Calculated properties

InGaSe3 (space group P61) by HSE06 -> calculated bandgap energy 2.30 eV